Calculated properties

When hexagonal S2 Te2 Ti1 W1 [No. 187] is calculated with optB88-vdW, the largest spin moment on one atom is 0.170 μB. When cubic B1 Co3 Ti1 [No. 221] (on the lattice of ZrCo3B) is calculated with BEEF-vdW (remark: without LO-TO splitting), the highest zone-center phonon frequency is 651 cm⁻¹. When cubic ZrPt3 (+1.5% biaxial strain in the (001) plane) is calculated with MACE-MPA-0 (machine-learned potential) (remark: without LO-TO splitting), the highest zone-center phonon frequency is 182 cm⁻¹. We ran Tersoff (force field) on orthorhombic Ge1 Si5 [No. 44] (+3% uniaxial strain along [001], other dimensions held) and found that its energy relative to the unstrained cell is 7.931 meV/atom and its uniaxial stress, positive in tension is 4.085 GPa.